First-principles data

Ru2Fe2Li2O9 (10-14) (space group P-3c1); DFT (r2SCAN); surface energy: 1.4 J/m^2
NbInF8 (space group Pbcn); r2SCAN+rVV10; mean atomic volume: 14 Å3/atom
Li3Te2 (space group C2); DFT (r2SCAN); density: 3.75 g cm⁻³; E_hull (compound itself excluded from the hull): 10 meV/atom; atomisation energy per atom: 2.92 eV atom⁻¹
Co2YLuC2 (100) (space group P42/mcm); DFT (r2SCAN); surface energy: 2.4 J/m^2
MgFe2Ni3Sb3 (space group Imm2); DFT (r2SCAN) (remark: the magnetic order is undecided); largest atom-resolved magnetic moment: 3.35 μB; spontaneous magnetization: 0.65 T; Fermi-level spin polarization magnitude: 31 %; energy of the lowest non-ferromagnetic order relative to the ferromagnetic state: 1 meV per magnetic atom
Na2CaMoO4 (space group Pmn21); DFT (r2SCAN); E_f: -2.2 eV atom⁻¹
ordered Ga1.5Al0.5O3 (space group C2); DFT (r2SCAN); magnetic moment per atom: 0.0 μB per atom
Al3MnGe (space group P21); DFT (r2SCAN); magnetic moment per atom: 0.0 μB per atom
GaZnFe2 (space group P4/mmm); DFT (r2SCAN); shear modulus G: 43 GPa; Young's modulus: 118 GPa
HfMnCu2S4 (space group Cc); r2SCAN+rVV10; magnetic moment per atom: 0.0 μB per atom
NbBaLiTe4 (space group I-4); r2SCAN+rVV10; mean atomic volume: 37 Å3/atom
ZnCu2Ge2 (space group P-3m1); DFT (r2SCAN); mean atomic volume: 16 Å3/atom